r2SCAN meta-GGA run on GaPt4Sc2Ge in No. 123 finished: volume = 16.0 A^3/atom
r2SCAN meta-GGA run on tetragonal YOF finished: bulk elastic modulus = 136 GPa
r2SCAN meta-GGA run on NdFe2Al in Pmma finished: volume = 18.4 A^3/atom
r2SCAN+rVV10 run on RhCaAs2 in No. 62 finished: ρ_calc = 6.11 g cm⁻³, ΔE vs. competing phases = 52 meV/atom, atomisation energy per atom = 4.43 eV atom⁻¹, DOS at the Fermi level = 0.45 per eV per atom
r2SCAN+U run on VFeSbO6 in No. 102 finished: net magnetic moment μ = 0.00 μ_B/atom
r2SCAN meta-GGA run on LiYPdGe2 in I-4m2, (101) surface finished: E_surf = 1.29 J m-2
DFT (PBEsol) run on Bi2SnLa4 (100) in No. 122 finished: E_surf = 0.86 J m-2
r2SCAN+rVV10 run on antiperovskite SnLa3N finished: net magnetic moment μ = 0.00 μ_B/atom